## SrLa$_2$SnO$_6$ in R$\bar{3}$
PBEsol results
formation energy per atom: -2.87 eV/atom

## USn in Pm$\bar{3}$m
optB86b-vdW results
magnetization M: 1.60 μB/atom

## Ta$_2$FeZn in P4/mmm
PBEsol results
V/N: 14.7 Å3/atom

## Sn$_4$Se$_3$Te in Cmmm, +2.4% biaxial (010) strain at constant perpendicular cell length
PET-OMat-S (machine-learned potential) results
total energy per atom referenced to zero strain: 11.97 meV per atom
⟨σ$_∥$⟩ (tension positive): 2.565 GPa